crystal  space group  method  result
RbPbBi  C2221  r2SCAN  average volume per atom 41 A^3/atom
KLiIn  No. 121  r2SCAN  formation enthalpy -0.2 eV per atom